Compound; Symmetry; Case; Method; Average nearest-neighbor distance ⟨d_NN⟩ [Å]; Shortest center-to-vertex distance in the Se coordination polyhedron [Å]; Largest Se–ligand distance in the first coordination shell [Å]
Cu1 Ga5 Se8; P4̄2m; -3.6% strain along [110], no Poisson relaxation; PBEsol; 2.400; 2.378; 2.478